Calculated properties

With PBEsol ΔSCF on r2SCAN+rVV10 geometries, we obtain for a Si atom (in Cl5Si2; bonded to 3 Cl and Si) of reacted Si2Cl6 (split into Cl5Si2 (on O) and Cl (with no bond to the surface)) on amorphous HfO2 surface at a coverage of 6.7 OH per nm² (at a coverage of 0.84/nm²) (remark: not checked against measurements; one small patch, and a learned potential made the glass; other products may be lower) a Si 2p3/2 binding energy minus that of Si bonded to 3 Cl and Si in gaseous Si2Cl6 of -1.79 eV.

Calculations on an O atom (neighbours In at 2.09 Å (which has 5 O), In at 2.12 Å (4 O), In at 2.23 Å (6 O), In at 2.47 Å (7 O); 2.52 Å from the defect) at an O vacancy (charge 0; the missing O was bonded to 3 In; nearest metals In at 1.8 Å, In at 1.9 Å, In at 2.5 Å, In at 3.2 Å and Zn at 3.5 Å) in non-crystalline In–Ga–Zn oxide with [In]:[Ga]:[Zn] = 2:1:2 (broadened by 1 eV, energy scale aligned to the experimental peak of ZnO) with r2SCAN with a full core hole (remark: not checked against measurements; a learned potential made the glass) yield a X-ray absorption cross-section σ at O K-edge peak 1 of 3 of 1.01 Mb, a X-ray absorption cross-section σ at the 2nd of 3 O K-edge peaks of 0.64 Mb and a maximum cross-section of the 3rd of 3 peaks in the O K-edge absorption spectrum of 0.38 Mb.

Calculations on the aqueous half-reaction [Fe(CN)(H2O)5]²⁺ + e⁻ ⇌ [Fe(CN)(H2O)5]⁺ (ligand, in any protonation state: cyanide) with ωB97M-V/SMD//B3LYP-D4 with 12 explicit outer waters (remark: the method's mean absolute error on like measurements is 0.19 V; a structure keeps a stray imaginary mode) yield a standard potential E° vs. SHE of 0.92 V.

With DFT-r2SCAN, we obtain for an O atom (bonded to 3 In; 2.96 Å from the defect) at interstitial H (charge -1; as a hydroxyl; nearest metals In at 2.6 Å, In at 2.7 Å, Ga at 2.8 Å, In at 2.8 Å and In at 3.0 Å) in a-InGaZnO4 (cooling rate 270 K/ps) (remark: not checked against measurements; a learned potential made the glass; metals trap two of the electrons, and in HSE06 such forms are almost never as stable as charge +1; includes a lasting rearrangement of the glass; without the cell's charged background, about 0.2 eV higher per unit of positive charge; with the core hole its sign may differ) an initial-state O 1s binding energy relative to the average for oxygen in the defect-free film of 0.02 eV and an O 1s binding energy shift without final-state effects, relative to the same atom in the absence of the defect of 0.22 eV.

Calculations on electron-induced dipolar dissociation (DD) of an isolated In(OH2) molecule into [H2O]⁺ and In⁻ with PBE0-D3(BJ)//ωB97X-D3(BJ) (remark: not checked against measurements; an atom's spin-orbit lowering may be too small) yield a 0 K thermochemical limit for the reaction of 12.16 eV.

With DFT-r2SCAN, we obtain for Cl on S's site next to N on S's site in 2H-WS2 (space group P63/mmc) (2H polytype, at the measured lattice, charge 0) (remark: such values missed their lab check, which had only other elements) an initial-state E_B(defective) − E_B(pristine) for W 4f, averaged over 3 atoms 1.8 Å from the defect center of 0.28 eV, an initial-state E_B(defective) − E_B(pristine) for S 2p, averaged over 5 atoms 3.3 Å from the defect center of 0.00 eV, an initial-state E_B(defective) − E_B(pristine) for S 2p, averaged over 6 atoms 3.7 Å from the defect center of 0.02 eV and an initial-state E_B(defective) − E_B(pristine) for W 4f, averaged over 5 atoms 4.8 Å from the defect center of -0.04 eV.

Calculations on the formation of RuF4* and SiFI3* from RuF5* and SiI3* on the Ru/Si-terminated (110) facet of CsCl-structured RuSi with rev-vdW-DF2 (remark: this method puts whole depositions too far uphill) yield an energy of reaction with all species adsorbed separately of 0.21 eV.

With rev-vdW-DF2//r2SCAN+rVV10, we obtain for bis(cyclopentadienyl)ruthenium adsorbed on a full inhibitor layer of (dimethylamino)trimethylsilane (bound by SiMe3(NMe2) → SiC5H14N* + ½ H2; 1.9 per nm²), less one molecule per cell, on bare Ru(0001) (1.57 nm² cell) (remark: not checked against measurements) a non-dissociative adsorption energy (negative if bound) of -0.72 eV.

With r2SCAN-D4//ωB97X-D3(BJ), we obtain for the gas-phase dissociation nPrOH → nPr + OH (parent molecule: 1-propanol) (remark: not checked against measurements) a 0 K bond dissociation energy of 3.69 eV.

Calculations on V_Si in zircon (ZrSiO4) (charge-state-specific ground-state geometry) with DD-r2SCAN (remark: a doubtful state; not checked against measurements) yield an E(-/4-) - E_VBM of 3.64 eV, a pressure coefficient of ε(-1/-4) − E_V of 21 meV/GPa and a pressure coefficient of the depth of the (-1/-4) charge transition level below the conduction band edge of 6 meV/GPa.

Calculations on the reaction SiH2* → SiH* + H* (decomposition of an adsorbed fragment; the group's H moves to a surface Ge atom that is bonded to its site) bridging neighbouring atoms of two dimers in one row (Ge and Ge) on otherwise clean Ge (001)-2×1 surface with −1.5% in-plane lattice strain (periodic surface cell, 2.48 nm²) with rev-vdW-DF2//r2SCAN+rVV10 (remark: r2SCAN+rVV10 missed its lab check on barriers) yield an E_a of 1.09 eV and a reverse barrier of 0.62 eV.

Calculations on the gas-phase EI fragmentation GaF2 + e⁻ → [GaF]⁺ + F + 2e⁻ with B2GP-PLYP-D3(BJ)//ωB97X-D3(BJ) (remark: not checked against measurements) yield a 0 K thermochemical limit for the reaction of 13.44 eV.